WMnIr2 in P4/mmm
functional: r²SCAN
max. atomic moment: 3.73 μ_B
μ_0M_s: 0.00 T
unsigned degree of spin polarisation at E_F: 0.00 %
magnetic energy difference ΔE = E_other − E_FM (lowest-energy other order): -214.3 meV per magnetic atom

LaRuGe in Pnma, #62
functional: r²SCAN
volumetric mass density: 8.52 g/cm^3
E_compound − E_competing phases: 62 meV/atom
E_coh: 5.38 eV/atom
total density of states (TDOS) at E_F: 0.65 per eV per atom

Th₂Co₂In in P4/mbm, #127
functional: r²SCAN
volumetric mass density: 11.15 g/cm^3
E_compound − E_competing phases: 42 meV/atom
E_coh: 4.99 eV/atom
total density of states (TDOS) at E_F: 0.78 per eV per atom

Tl2Sc6Sb3Te6 in R-3
functional: r²SCAN
mean atomic volume: 30.8 A^3/atom

Ba26YO26N in I4mm
functional: r2SCAN0
computed E_gap: 3.01 eV

Cs₂NiPt₃Ge₄ in P1, #1
functional: r²SCAN
formation energy per atom: -0.44 eV/atom

(120)-oriented Sc₅Pd₉ZnSn₄ surface in I-4, #82
functional: r²SCAN
work function: 4.00 eV

SrI2 in P-3m1
functional: HSE06+D3
formation energy per atom: -1.90 eV/atom
measured: SrI2 (Pbca): formation enthalpy = -558.1 kJ/mol (298 K)

K2CaSnCl6 in P21/c
functional: r2SCAN+rVV10
magnetic moment: 0.00 μB per atom

TiMo₂Al₅Si in C2, #5
functional: r²SCAN
shear modulus: 41 GPa
Young's modulus of elasticity: 113 GPa

Ta₃SbSe₃ in P6₃/m, #176
functional: r2SCAN+rVV10
magnetic moment: 0.00 μB per atom

NiHfS₂ in P3m1, #156
functional: r²SCAN
formation energy per atom: -1.32 eV/atom